Calculated properties

beta-Ga2O3 (space group C2/m), Sn on Ga's site next to a vacancy of O, in its lowest form at each charge by DFT-HSE06 (remark: not checked against measurements) -> change in formation energy at a hydrostatic volume change of -1.5% (charge +1, Fermi level at the valence band top) 31 meV, change in formation energy at a hydrostatic volume change of +1.5% (charge +1, Fermi level at the valence band top) -40 meV, change in formation energy at -2% biaxial strain in the (001) plane (charge +1, Fermi level at the valence band top) 85 meV, change in formation energy at +2% biaxial strain in the (001) plane (charge +1, Fermi level at the valence band top) -35 meV, change in formation energy at -1% strain under uniaxial stress along [100] (charge +1, Fermi level at the valence band top) -22 meV, change in formation energy at +1% strain under uniaxial stress along [100] (charge +1, Fermi level at the valence band top) 22 meV
4H-silicon carbide, C-site O adjacent to O in an interstitial position (O_C–Oᵢ), ground-state structure at each charge state q by DFT-HSE06 (remark: not checked against measurements) -> change in formation energy at a hydrostatic volume change of -1.5% (charge 0) 216 meV, change in formation energy at a hydrostatic volume change of +1.5% (charge 0) -209 meV, change in formation energy at -2% biaxial strain in the (001) plane (charge 0) 486 meV, change in formation energy at +2% biaxial strain in the (001) plane (charge 0) -522 meV, change in formation energy at -1% strain under uniaxial stress along [100] in the most favourable orientation (charge 0) 11 meV, change in formation energy at +1% strain under uniaxial stress along [100] in the most favourable orientation (charge 0) -149 meV
monoclinic hafnium oxide, Hf-site Si adjacent to an O vacancy defect (Si_Hf–Vac_O), ground-state structure at each charge state q by DFT-HSE06 (remark: the supercell may bias an open shell's anisotropy; not checked against measurements) -> change in formation energy at a hydrostatic volume change of -1.5% (charge -1, Fermi level at the valence band top) 69 meV, change in formation energy at a hydrostatic volume change of +1.5% (charge -1, Fermi level at the valence band top) -55 meV, change in formation energy at -2% biaxial strain in the (001) plane (charge -1, Fermi level at the valence band top) 39 meV, change in formation energy at +2% biaxial strain in the (001) plane (charge -1, Fermi level at the valence band top) -161 meV, change in formation energy at -1% strain under uniaxial stress along [100] (charge -1, Fermi level at the valence band top) 85 meV, change in formation energy at +1% strain under uniaxial stress along [100] (charge -1, Fermi level at the valence band top) -89 meV
diamond cubic silicon (space group Fd-3m), substitutional Mg (Mg_Si), ground-state structure at each charge state q by DFT-HSE06 (remark: the spin is unsure) -> change in formation energy at a hydrostatic volume change of -1.5% (charge +1, Fermi level at the valence band top) 115 meV, change in formation energy at a hydrostatic volume change of +1.5% (charge +1, Fermi level at the valence band top) -115 meV, change in formation energy at -2% biaxial strain in the (001) plane in the most favourable orientation (charge +1, Fermi level at the valence band top) 247 meV, change in formation energy at +2% biaxial strain in the (001) plane in the most favourable orientation (charge +1, Fermi level at the valence band top) -62 meV, change in formation energy at -1% strain under uniaxial stress along [110] in the most favourable orientation (charge +1, Fermi level at the valence band top) 113 meV, change in formation energy at +1% strain under uniaxial stress along [110] in the most favourable orientation (charge +1, Fermi level at the valence band top) -11 meV
beta-Si3N4 (space group P63/m), Pb on Si's site, in its lowest form at each charge by DFT-HSE06 (remark: not checked against measurements) -> change in formation energy at a hydrostatic volume change of -1.5% (charge 0) 353 meV, change in formation energy at a hydrostatic volume change of +1.5% (charge 0) -346 meV, change in formation energy at -2% biaxial strain in the (001) plane (charge 0) 690 meV, change in formation energy at +2% biaxial strain in the (001) plane (charge 0) -690 meV, change in formation energy at -1% strain under uniaxial stress along [100] in the most favourable orientation (charge 0) 67 meV, change in formation energy at +1% strain under uniaxial stress along [100] in the most favourable orientation (charge 0) -124 meV
wurtzite gallium nitride (space group P6₃mc), N-site As (As_N), ground-state structure at each charge state q by DFT-HSE06 (remark: not checked against measurements) -> change in formation energy at a hydrostatic volume change of -1.5% (charge +1, Fermi level at the valence band top) 324 meV, change in formation energy at a hydrostatic volume change of +1.5% (charge +1, Fermi level at the valence band top) -315 meV, change in formation energy at -2% biaxial strain in the (001) plane (charge +1, Fermi level at the valence band top) 614 meV, change in formation energy at +2% biaxial strain in the (001) plane (charge +1, Fermi level at the valence band top) -471 meV, change in formation energy at -1% strain under uniaxial stress along [100] in the most favourable orientation (charge +1, Fermi level at the valence band top) 89 meV, change in formation energy at +1% strain under uniaxial stress along [100] in the most favourable orientation (charge +1, Fermi level at the valence band top) -106 meV
sapphire (alumina), Al-site Zr (Zr_Al), ground-state structure at each charge state q by DFT-HSE06 (remark: the supercell may bias an open shell's anisotropy; not checked against measurements) -> change in formation energy at a hydrostatic volume change of -1.5% (charge 0) 293 meV, change in formation energy at a hydrostatic volume change of +1.5% (charge 0) -285 meV, change in formation energy at -2% biaxial strain in the (001) plane (charge 0) 707 meV, change in formation energy at +2% biaxial strain in the (001) plane (charge 0) -687 meV, change in formation energy at -1% strain under uniaxial stress along [100] in the most favourable orientation (charge 0) 111 meV, change in formation energy at +1% strain under uniaxial stress along [100] in the most favourable orientation (charge 0) -131 meV
IGZO (space group P2/m), Ga-site Rh (Rh_Ga), cations ordered, energetically most favourable configuration at each charge by DFT-HSE06 (remark: the supercell may bias an open shell's anisotropy; not checked against measurements) -> change in formation energy at a hydrostatic volume change of -1.5% (charge 0) 73 meV, change in formation energy at a hydrostatic volume change of +1.5% (charge 0) -70 meV, change in formation energy at -2% biaxial strain in the (001) plane (charge 0) 197 meV, change in formation energy at +2% biaxial strain in the (001) plane (charge 0) -143 meV, change in formation energy at -1% strain under uniaxial stress along [100] (charge 0) 21 meV, change in formation energy at +1% strain under uniaxial stress along [100] (charge 0) -22 meV
hexagonal lanthanum oxide (space group P-3m1), La-site Cr (Cr_La), ground-state structure at each charge state q by DFT-HSE06 (remark: the supercell may bias an open shell's anisotropy; not checked against measurements) -> change in formation energy at a hydrostatic volume change of -1.5% (charge -1, Fermi level at the valence band top) -34 meV, change in formation energy at a hydrostatic volume change of +1.5% (charge -1, Fermi level at the valence band top) 18 meV, change in formation energy at -2% biaxial strain in the (001) plane (charge -1, Fermi level at the valence band top) 16 meV, change in formation energy at +2% biaxial strain in the (001) plane (charge -1, Fermi level at the valence band top) -238 meV, change in formation energy at -1% strain under uniaxial stress along [100] in the most favourable orientation (charge -1, Fermi level at the valence band top) -52 meV, change in formation energy at +1% strain under uniaxial stress along [100] in the most favourable orientation (charge -1, Fermi level at the valence band top) -78 meV
diamond-cubic Ge (space group Fd-3m), N on Ge's site next to interstitial H, in its lowest form at each charge by DFT-HSE06 -> change in formation energy at a hydrostatic volume change of -1.5% (charge 0) -79 meV, change in formation energy at a hydrostatic volume change of +1.5% (charge 0) 73 meV, change in formation energy at -2% biaxial strain in the (001) plane in the most favourable orientation (charge 0) -172 meV, change in formation energy at +2% biaxial strain in the (001) plane in the most favourable orientation (charge 0) 99 meV, change in formation energy at -1% strain under uniaxial stress along [110] in the most favourable orientation (charge 0) -101 meV, change in formation energy at +1% strain under uniaxial stress along [110] in the most favourable orientation (charge 0) -37 meV
wurtzite AlN (space group P63mc), interstitial Al, in its lowest form at each charge by DFT-HSE06 (remark: not checked against measurements) -> change in formation energy at a hydrostatic volume change of -1.5% (charge 0) 385 meV, change in formation energy at a hydrostatic volume change of +1.5% (charge 0) -379 meV, change in formation energy at -2% biaxial strain in the (001) plane (charge 0) 75 meV, change in formation energy at +2% biaxial strain in the (001) plane (charge 0) -194 meV, change in formation energy at -1% strain under uniaxial stress along [100] in the most favourable orientation (charge 0) 2 meV, change in formation energy at +1% strain under uniaxial stress along [100] in the most favourable orientation (charge 0) -65 meV
cubic indium oxide, In-site Cd (Cd_In), ground-state structure at each charge state q by DFT-HSE06 (remark: the supercell may bias an open shell's anisotropy; not checked against measurements) -> change in formation energy at a hydrostatic volume change of -1.5% (charge 0) 42 meV, change in formation energy at a hydrostatic volume change of +1.5% (charge 0) -44 meV, change in formation energy at -2% biaxial strain in the (001) plane in the most favourable orientation (charge 0) 31 meV, change in formation energy at +2% biaxial strain in the (001) plane in the most favourable orientation (charge 0) -93 meV, change in formation energy at -1% strain under uniaxial stress along [110] in the most favourable orientation (charge 0) -11 meV, change in formation energy at +1% strain under uniaxial stress along [110] in the most favourable orientation (charge 0) -27 meV